Simulation summary

crystal, symmetry, case, functional, remark, result
Sn2GeSiTe8, P-42m, -, LAK, -, mean density of states in a window of roughly ±0.4 eV centred on EF 0.551 states/eV per atom
N2NbZr, "Imma, No. 74", -, optB86b-vdW, -, mean density of states in a window of roughly ±0.4 eV centred on EF 0.401 states/eV per atom
CrN, "I4/mmm, No. 139", at 10 GPa, PBE, doubtful, mean density of states in a window of roughly ±0.4 eV centred on EF 0.566 states/eV per atom
H6LiPbTi, "I-4m2, No. 119", -, PBE, "doubtful: the average over energy may be far from the value at the Fermi level itself, and can even change the other way", mean density of states in a window of roughly ±0.4 eV centred on EF 0.328 states/eV per atom; near-EF spin polarization 46.30 %
CrSSe, P3m1, +1% biaxial strain in the (0001) plane, PBEsol, -, mean density of states in a window of roughly ±0.4 eV centred on EF 0.570 states/eV per atom; near-EF spin polarization 73.53 %; largest local spin magnetic moment μ_spin 2.571 μ_B
S3Se3Sn8Te2, "Pm, No. 6", lattice parameters set to Ge8S3Se3Te2 values, rev-vdW-DF2, -, mean density of states in a window of roughly ±0.4 eV centred on EF 0.105 states/eV per atom
Hf2O8SiW, "I-4m2, No. 119", -, PBE, "doubtful: a missing or small moment may come from starting with too little spin, or none", mean density of states in a window of roughly ±0.4 eV centred on EF 0.454 states/eV per atom
NbMnB4, Pmmm, -, LDA, -, mean density of states in a window of roughly ±0.4 eV centred on EF 0.426 states/eV per atom; largest local spin magnetic moment μ_spin 1.705 μ_B